DFT results

Q: What does PBE0 give for trigonal Sc2InY3Al6N12 in P31m (remark: doubtful: it includes the strain energy of another functional's geometry)?
A: The energy of mixing from InYAl2N4 and ScYAl2N4 in the P3m1 structure is 0.596 meV/atom.